First-principles data

Formula & Space group & Case & Functional & Remark & Result \\
\hline
cadmium(II) oxide (CdO) & Fm$\bar{3}$m, No. 225 & In$_{\mathrm{Cd}}$ defect, x_In = 12.5% & LDA & - & density of states within about 0.4 eV of the Fermi energy 0.064 states/eV per atom \\
Nb3Co8Al & C2/m & - & r²SCAN & - & density of states within about 0.4 eV of the Fermi energy 0.620 states/eV per atom \\
HfZr$_2$S$_2$Se$_2$Te$_2$ & C2, No. 5 & Sb$_{\mathrm{Zr}}$ defect (site 1 of 2), 1-in-6 replacement & rVV10 & - & density of states within about 0.4 eV of the Fermi energy 0.239 states/eV per atom \\
Cu$_{15}$Al$_4$ & P4/mmm, No. 123 & - & r²SCAN & - & density of states within about 0.4 eV of the Fermi energy 0.288 states/eV per atom \\
TiWTaC$_3$ & Pm, No. 6 & neutral Va$_{\mathrm{Ta}}$ defect (site 1 of 2), calculated in a cell of 24 atoms & MS2 & - & density of states within about 0.4 eV of the Fermi energy 0.315 states/eV per atom \\
TaNbAl6 & C2/m & neutral Nb-on-Al antisite (next to 8 Al, 3 Nb and 1 Ta), 24-atom cell & PBEsol & - & density of states within about 0.4 eV of the Fermi energy 0.330 states/eV per atom \\
Ga2AlN2As & P3m1 & neutral As vacancy, 24-atom cell & r²SCAN & - & density of states within about 0.4 eV of the Fermi energy 0.198 states/eV per atom \\
TiMoC$_2$ & R$\bar{3}$m, No. 166 & neutral Ti$_{\mathrm{Mo}}$ defect, calculated in a cell of 28 atoms & RPBE & - & density of states within about 0.4 eV of the Fermi energy 0.358 states/eV per atom \\
GaAlPSb & R3m & - & PBEsol & - & density of states within about 0.4 eV of the Fermi energy 0.056 states/eV per atom \\
TaNbCN & P3m1, No. 156 & neutral Va$_{\mathrm{C}}$ defect (next to 6 Ta), calculated in a cell of 32 atoms & PBEsol & - & density of states within about 0.4 eV of the Fermi energy 0.401 states/eV per atom \\
TiMoS4 & P-6m2 & neutral S vacancy (next to 3 Mo), 24-atom cell & GFN1-xTB (tight binding) & - & density of states within about 0.4 eV of the Fermi energy 0.391 states/eV per atom \\
HfZr2WO8 & P-4m2 & - & PBEsol & - & density of states within about 0.4 eV of the Fermi energy 0.294 states/eV per atom; Hf$_3$WO$_8$–Zr$_3$WO$_8$ mixing energy (P$\bar{4}$m2 endmembers as reference) -0.748 meV/atom \\
dyscrasite (Ag$_3$Sb) & Pmm2, No. 25 & Zn$_{\mathrm{Ag}}$ defect (site 3 of 3), x_Zn = 4.17% & r²SCAN & - & density of states within about 0.4 eV of the Fermi energy 0.281 states/eV per atom \\
HfZrTi$_2$Si$_8$ & Cm, No. 8 & As$_{\mathrm{Si}}$ defect (site 5 of 6), 1-in-16 replacement & PBE & - & density of states within about 0.4 eV of the Fermi energy 0.344 states/eV per atom \\
NbNiSi & F-43m & neutral Ni-on-Nb antisite, 24-atom cell & PW91 & - & density of states within about 0.4 eV of the Fermi energy 0.676 states/eV per atom \\
Li$_2$ZnGe & F$\bar{4}$3m, No. 216 & In$_{\mathrm{Zn}}$ defect, 1-in-8 replacement & PBE & doubtful & density of states within about 0.4 eV of the Fermi energy 0.158 states/eV per atom \\
Ti$_2$VN$_3$ & I4/mmm, No. 139 & Fe$_{\mathrm{V}}$ defect, 1-in-5 replacement & vdW-DF-C09 & - & density of states within about 0.4 eV of the Fermi energy 0.507 states/eV per atom; degree of spin polarisation around E$_F$ -0.96 %; net spin magnetization integrated over the cell 5.215 μ_B; largest atomic spin magnetic moment 2.913 μ_B \\
Co2NiSi6 & P-3m1 & In substituting for Si (next to 1 Co and 3 Ni), 16.7% In & LDA & - & density of states within about 0.4 eV of the Fermi energy 0.318 states/eV per atom \\
WMoAl$_{10}$ & P312, No. 149 & - & PBE & - & density of states within about 0.4 eV of the Fermi energy 0.194 states/eV per atom; isotropic shear modulus μ (Hill approximation) 97.72 GPa; modulus of elasticity (Hill average) 231.5 GPa; elastic stiffness constant C$_{11}$ 236.6 GPa; elastic stiffness constant C$_{12}$ 61.30 GPa; elastic stiffness constant C$_{13}$ 58.05 GPa \\
IrNi$_3$Si$_4$ & Pm, No. 6 & neutral Si$_{\mathrm{Ir}}$ defect, calculated in a cell of 32 atoms & PBE & - & density of states within about 0.4 eV of the Fermi energy 0.349 states/eV per atom \\
HfTaSi$_2$ & R$\bar{3}$m, No. 166 & neutral Si$_{\mathrm{i}}$ defect, calculated in a cell of 28 atoms & LDA & - & density of states within about 0.4 eV of the Fermi energy 0.493 states/eV per atom \\
SiGe7 & R3 & - & PBE & - & density of states within about 0.4 eV of the Fermi energy 0.137 states/eV per atom; mixing energy relative to Ge and Si in the R$\bar{3}$ structure 12.34 meV/atom \\
BaSrTiNbO$_6$ & F$\bar{4}$3m, No. 216 & - & PBEsol & - & density of states within about 0.4 eV of the Fermi energy 0.205 states/eV per atom; Sr$_2$TiNbO$_6$–Ba$_2$TiNbO$_6$ mixing energy (I4/m endmembers as reference) 6.581 meV/atom \\
Ag$_2$In$_5$ & C2/m, No. 12 & neutral Va$_{\mathrm{In}}$ defect (site 3 of 3), calculated in a cell of 28 atoms & PBEsol & - & density of states within about 0.4 eV of the Fermi energy 0.385 states/eV per atom \\